Calculated properties

Ru(dmpd) adsorbed on Ru(10-15) precovered with 13.3 O per nm², 1.35 nm² cell, dmpd: 2,4-dimethylpentadienyl | optB88-vdW//rev-vdW-DF2 (remark: the same calculation in rev-vdW-DF2 missed its lab check on clean surfaces; the search may have missed a lower arrangement of the layer) | E$_{form}$ (ref. Ru(s), CH$_{4}$(g), H$_{2}$(g)) 5.53 eV
amorphous In$_{2}$O$_{3}$ (a-In$_{2}$O$_{3}$), In atom (bonded to 5 O; 3.38 Å from the defect) at an O vacancy (charge 0; the missing O was bonded to 3 In; nearest metals In at 1.9 Å, In at 2.0 Å, In at 2.3 Å, In at 2.5 Å and In at 3.4 Å) | HSE06 on r2SCAN geometries (remark: such values missed their lab check, which had only other elements; a learned potential made the glass; it may ionize in a larger cell; includes a lasting rearrangement of the glass) | ¹¹⁵In C_Q -218 MHz
reaction TiBr$_{4}$* + SiH$_{3}$* → TiBr$_{3}$* + SiH$_{3}$Br* on TiSi$_{2}$(131) (C54) with a mixed Si/Ti termination (axis convention a < b < c) | r2SCAN+rVV10//rev-vdW-DF2 (remark: the same calculation in rev-vdW-DF2 missed its lab check; a lower path, on which other bonds change too, may exist) | E$_{a}$ relative to separately adsorbed reactants 1.26 eV
bare TiN (100) substrate, N atom (in C2H6N; bonded to 2 C, and to 2 Ti of the surface) of the adsorbed product of the step Hf(NMe2)3* → Hf(NMe2)2* + NMe2* (earlier: Hf(NMe2)4 dissociates at its bond to NMe2), adsorbed at an areal density of 0.86/nm² | r2SCAN ΔSCF on r2SCAN+rVV10 geometries (remark: not checked against measurements; the program warned about the relaxation's electronic state; the product may have lower forms) | BE(N 1s) + Φ(adsorbate-free surface) − BE(N 1s, N bonded to 2 C and Hf in Hf(NMe2)4 gas) -2.41 eV | initial-state term of the nitrogen 1s core-level shift (CLS) after adding the adsorbate-free surface's work function, taking nitrogen bonded to 2 C and Hf in an isolated Hf[N(CH₃)₂]₄ molecule as zero -0.10 eV | final-state (screening) part of the N 1s shift (relative to N bonded to 2 C and Hf in gaseous Hf(NMe2)4, after adding the adsorbate-free surface's work function) -2.31 eV
isolated Ni adatom on Al(111) under 1.5% biaxial compressive strain | transition-state theory on PBEsol with r2SCAN+rVV10's prefactor (remark: not checked against measurements) | adatom hop rate per path along the easy diffusion direction at 25 °C 1.1e+11 s⁻¹
Hf$_{0.5}$Zr$_{0.5}$O$_{2}$ in the tetragonal P42/nmc phase with 6.25% lanthanum and 3.12% tungsten substitution on the cation sublattice, cell and ions relaxed to zero stress, single Zr$_{15}$Hf$_{14}$La$_{2}$WO$_{64}$ SQS cell | r2SCAN+rVV10 | Bader charge of La (average) 2.16 e | Bader charge of Hf (average) 2.73 e | Bader charge of Zr (average) 2.70 e | Bader charge of W (average) 3.09 e | Bader charge of O (average) -1.35 e
bare β-Si3N4(0001), C atom (in C2H5; bonded to 3 H and C) of reacted C2H6 (split into C2H5 (on Si) and H (on N)), coverage 0.67 per nm² | r2SCAN ΔSCF on r2SCAN+rVV10 geometries (remark: not checked against measurements; the surface is metastable, as it has a lower form; other products may be lower) | C 1s core-level shift with respect to C bound to 3 H and another C in gaseous C$_{2}$H$_{6}$ -0.81 eV | initial-state contribution to the C 1s core-level shift relative to C bonded to 3 H and C in gas-phase C$_{2}$H$_{6}$ 0.51 eV | relaxation contribution to the C 1s chemical shift, referenced to carbon bonded to 3 H and one C in the free C$_{2}$H$_{6}$ molecule -1.32 eV
monoclinic HfO$_{2}$, complex of a N atom occupying an O lattice site and a Sn atom occupying a Hf lattice site, charge +2, at a 3-fold site of O, C1 symmetry, local vibrational mode: the only one, mainly a stretch of O-N | r²SCAN (remark: its lab check passed, but had no case like this) | harmonic wavenumber shift Δν for ¹⁵N-for-¹⁴N substitution at the defect's nitrogen atom -18.1 1/cm | Δω$_{harm}$ (¹⁶O → ¹⁸O at an O site 1.40 Å from the defect N) -23.2 1/cm
a free-standing (101) film of 8 cation layers cut from polar orthorhombic (Pca21) Hf0.5Zr0.5O2, polar axis c, Hf and Zr in alternate planes, at +1.5% biaxial strain, with 1 × (OH⁻ added on the positive face and H⁺ added on the negative face) per 38 Å² cell | r2SCAN+rVV10 (remark: not checked against measurements) | effective coordination number CN_eff for cation plane 7, starting from the surface with positive polarization charge 6.5 | effective coordination number CN_eff for cation plane 8, starting from the surface with positive polarization charge 4.9
heavily doped SiGe (F-43m) with 1.56% substitution of Si by Tl ([Tl] = 3.7×10²⁰ cm⁻³), ordered alloy, neutral dopants in a periodic supercell, undoped r2SCAN lattice parameters, without SOC | r²SCAN (remark: not checked against measurements) | E$_{VBM}$ − E$_{F}$ (pristine host, rigid bands, equal hole concentration) 0.190 eV | Fermi-level DOS of the undoped crystal in the rigid-band approximation (RBA) at the same hole density p 3e+21 per eV per cm³
hydroxyl-covered (0001) facet of hexagonal-phase La$_{2}$O$_{3}$ (10.0 OH/nm²), band of the antisymmetric La-O stretch of O bonded to three La and Si (mixed with the skeletal bend at Si bonded to three C and O; skeletal bend at La bonded to six O; one mode per cell) at the reacting site after the step O-H* + SiMe3(NMe2) → O-SiMe3* + HNMe2, computational cell 1.2 nm² in area | r2SCAN+rVV10 (remark: one of several forms of this termination; the product may have lower forms; less sure, as it couples to atoms that were held) | contrib. of named motion to band 45 %
the aqueous cleavage of the Ti-O bond of Ti(OH)3-OSi(OH)3 (a cluster model of a silicate of Ti) by HF2⁻, 3 further explicit waters, etchant at 1 mol/L, a path on which the metal first binds the new group | PBE0-D3(BJ)/SMD//B3LYP-D4 (remark: this method missed its lab check; the metal has fewer neighbors than in many solids, so may react far more easily than its film; the metal may hold too few waters; ωB97M-V's barriers on metals are below measured ones; forms with a further bridge, which can be much lower, were left out) | free energy of activation ΔG$_{act}$ (25 °C, max. rise from reactants or any prior minimum) 26.8 kJ mol⁻¹ | common logarithm of the transition-state theory (TST) rate per bond per second in 1 molar etchant at 25 °C 8.1
W$_{48}$B$_{12}$N$_{40}$ (amorphous), amorphized by a melt-quench cycle | LDA on PBEsol geometries (remark: some light atoms bonded to each other; not fully relaxed; a learned potential made the glass) | N(E$_{F}$) 0.37 states/(eV atom)
monoclinic InGaZnO$_{4}$ in P2/m, complex of a Ga-on-Zn antisite defect and a Zn vacancy, cation-ordered cell, M = 1 μB at charge +2, M = 0 μB at charge +1 | DD-r2SCAN + one-dimensional multiphonon theory with HSE06 coupling (remark: one charge is never the lowest (negative U); other routes probably dominate; such values missed their lab check badly, and real capture can be far faster) | σ$_{n}$ (direct multiphonon, 300 K, q = +2) 6.2e-16 cm²
CH$_{3}$CHCHC* → CH$_{3}$CCHC* + H* step on the (101) face of Al/Cu-terminated θ-CuAl$_{2}$ | optB88-vdW//rev-vdW-DF2 (remark: the same calculation in rev-vdW-DF2 missed its lab check; the surface itself rearranges) | forward barrier E$_{a}$,fwd, referenced to the adsorbed reactant 1.09 eV
amorphous In-Ga-Zn oxide (In:Ga:Zn = 5:1:6), Zn atom (bonded to 5 O; to 4 O without the defect; 3.49 Å from the defect) at an O vacancy holding one H (charge -1; as H on metal; the missing O was bonded to 1 In, 1 Ga and 2 Zn; nearest metals Ga at 1.5 Å, Zn at 1.9 Å, In at 2.0 Å, Zn at 2.7 Å and Zn at 2.8 Å) | r²SCAN (remark: such values missed their lab check; a learned potential made the glass; it may ionize in a larger cell; metals trap two of the electrons, and in HSE06 such forms are almost never as stable as charge +1) | ⁶⁷Zn quadrupolar coupling constant C_Q 15.6 MHz | electric field gradient asymmetry parameter 0.67
gaseous SnO(OH)2, name: dihydroxooxotin | G0W0@ωB97X-D3(BJ)//ωB97X-D3(BJ) (remark: not checked against measurements) | binding energy of occupied level 8, counted from the highest, with levels of like energy grouped 18.5 eV | binding energy of occupied level 9, counted from the highest, with levels of like energy grouped 27.1 eV | binding energy of occupied level 10, counted from the highest, with levels of like energy grouped 31.4 eV
Si$_{2}$Cl$_{6}$ on Si-terminated NbSi$_{2}$(10$\bar{1}$2) with 3.9 preadsorbed Si atoms per nm², slab area 1.53 × 10⁻¹⁴ cm² per cell | r2SCAN+rVV10//rev-vdW-DF2 (remark: the same calculation in rev-vdW-DF2 missed its lab check on clean surfaces; the search may have missed a lower arrangement of the layer) | energy of adsorption (negative = exothermic) -0.62 eV | adsorption energy relative to that on the clean surface (positive = destabilized) -0.07 eV
reaction Rh(acac)(cod)* → Rh(acac)* + cod* on Rh(211) precovered with 1.1 acac per nm², 1.78 nm² cell, acac: acetylacetonate, cod: 1,5-cyclooctadiene | harmonic transition-state theory on RPBE//rev-vdW-DF2 (remark: the barrier may be far too high, as the path may not begin at the reactant's lowest pose; close to its periodic image, so may depend on the cell's size; DFT didn't follow the whole path; may be too fast, as any rise to the separated fragments isn't counted) | log10(s$_{r}$) at 300 °C, with s$_{r}$ the reactive sticking coefficient without blocking by the layer -16.7
4H-SiC in P6$_{3}$mc, Al atom occupying a C lattice site, quasi-cubic C site, spin moment 1 μB in charge state +4 and 2 μB in charge state +3 | HISS (remark: it has rearranged away from the named sites; the spin is unsure; an unsure charge correction) | configuration coordinate displacement ΔQ for the +4/+3 transition 7.08 amu^½ Å | ΔR$_{max}$ between charge states +4 and +3 1.29 Å
Ag in Fm-3m, Sn on Ag's site at the coherent twin boundary on (111) | PBEsol on rescaled r2SCAN geometries (VASP) (remark: not checked against measurements) | E$_{seg}$ at the site nearest the fault plane, negative for binding -0.037 eV
hydrogen interstitial (H_i) in amorphous In-Ga oxide with In:Ga = 1:1, site-averaged value | DD-PBE0 + transition-state theory with r2SCAN prefactors (remark: a learned potential made the glass; not checked against measurements; leaves out hops that are too fast for the theory, which lowers the mean) | log10(rate/s⁻¹) at T = 400 °C, Grotthuss-type proton hop from O to O with the lowest barrier, charge +1 7.8
isolated Bi adatom on the bare GaN(10$\bar{1}$0) surface, no reaction with the surface | r2SCAN+rVV10 (remark: this method missed its lab check) | E$_{b}$ = E$_{slab}$ + E$_{atom}$ − E$_{slab}$+atom 2.10 eV
dimerized Si$_{0.5}$Ge$_{0.5}$(100)-(2×1) with all dimer atoms singly capped by fluorine, etch step F2(g) → F (on a further Ge and a further Ge) + F (on the site's own Ge), with the surface's Ge-Ge parted (the first reaction of F2 near the Ge-Si back bond of (*Ge)(*Si)GeF2; once the site has reacted with 1 F2), at a site with one Ge that starts bonded to F at 1.72, F at 1.78, Si at 2.40 and Ge at 2.43 Å, 1.22 nm² cell | HSE06-D3(BJ)//r2SCAN+rVV10 (remark: not checked against measurements; one random arrangement of the alloy) | adsorption energy of the pre-reaction complex (negative if exothermic) -0.01 eV | energy change on forming the product from the separated reactants -4.49 eV